O interstitial in amorphous In-Zn-O (In:Zn = 2:1), site forming a peroxide O–O dimer in charge state 0, first O bound to In (2.11 Å) and In (2.23 Å), second to Zn (1.97 Å) and In (2.20 Å) | r²SCAN (remark: a learned potential made the glass; not checked against measurements, and a related check on crystals missed; a single hole may be bound too weakly; one site in one model) | acceptor level (0/-) below Ec 0.11 eV | double acceptor level (-/2-) below Ec 0.51 eV | acceptor level (0/-) above Ev 0.83 eV | double acceptor level (-/2-) above Ev 0.44 eV
the gas-phase reaction Ga(NMe2)3 + H2O → Ga(NMe2)2(OH) + HNMe2 | r²SCAN-D4//PBE0-D3(BJ) (remark: not checked against measurements; the saddle lies below the separated products; the reactants first form a complex; the barrier from the reactants' complex may be much higher) | one-step barrier height in enthalpy at 298 K with respect to the free reactants -31.0 kJ/mol
the gas-phase reaction SiH3(NHEt) → SiH2 + EtNH2 | ωB97M(2)//PBE0-D3(BJ) (remark: not checked against measurements) | ΔH_rxn at 298 K 275.5 kJ/mol
bare TiN(100), reaction [C4H3S]* + Ru(tmm)(CO)3 → [C4H3S]Ru(tmm)(CO)2* + CO (Ru(tmm)(CO)3 = tricarbonyl(trimethylenemethane)ruthenium) at a full inhibitor layer of thiophene (bound by thiophene → C4H3S* + ½ H2; 3.9 per nm²), less one molecule per cell,, 1.78 nm² cell | rev-vdW-DF2//r²SCAN+rVV10 (remark: not checked against measurements; an unconfirmed saddle) | transition-state level, with the zero of energy at the separated reactants 1.05 eV | activation barrier relative to the adsorbed state 2.01 eV
bare silicon (001) surface with a 2×1 reconstruction, band of the Si-H stretch of SiH bonded to two Cl and Ge (one mode per cell) at the reacting site after the step SiH2Cl2(g) → SiHCl2* + H* (at the two atoms of one dimer (bare Ge and bare Ge)), cell covering 2.4 square nanometres | r²SCAN+rVV10 (remark: not checked against measurements; this method's intensities are noisy on Si and Ge, and weak ones by twofold or more; the product may have lower forms) | infrared band strength per cell for out-of-plane polarisation 0.1 km/mol
bixbyite Y₂O₃, V(O)-N(O) pair, most favourable atomic arrangement for each defect charge | r²SCAN (remark: not checked against measurements) | lowest eigenvalue of the elastic dipole tensor in charge state -1, with the Fermi level at the VBM (positive for lattice expansion) 3.4 eV | intermediate principal component of the defect elastic dipole in charge state -1, Fermi energy at the valence-band maximum, positive for a defect that expands the host 4.6 eV | largest elastic dipole eigenvalue at charge -1, Fermi energy at the valence-band maximum (positive if the lattice expands) 6.7 eV
product adduct of the vapor-phase abstraction step MoBr₄ + H → MoBr₃ + HBr, 2S + 1 = 4 | ωB97X-D3(BJ) | entropy with respect to the infinitely separated reactants (298 K, 1 bar) -62.6 J/(mol K) | sum of Hirshfeld atomic charges Σq over the fragment from reactant 1 -0.13 e | net spin population on the first reactant fragment 2.99
bare Cu(111) slab, reaction [C5H7O2]* + Hf(NMe2)4 → NMe2* + [C5H7O2]Hf(NMe2)3* (Hf(NMe2)4 = tetrakis(dimethylamido)hafnium) at a full inhibitor layer of acetylacetone (enol) (bound by Hacac → C5H7O2* + ½ H2; 2.7 per nm²), less one molecule per cell,, cell footprint 1.48 nm² | rev-vdW-DF2//r²SCAN+rVV10 (remark: not checked against measurements; a product has no bond to the surface, and might desorb) | final-state energy with products adsorbed, relative to reactants at infinite separation -1.67 eV